DFT results

Li2ScInBr6 (P-3) by HSE06 => calculated electronic band gap 3.45 eV
Cs2PbCl6 (Fm-3m) by r²SCAN+rVV10 => calculated electronic band gap 1.59 eV